crystal	case	method	min. d(C–Co), adsorbate C to surface Co [Å]
CoCp(CO)2 adsorbed on bare Co(0001)	coverage 1.19 per nm², intact	vdW-DF2	1.88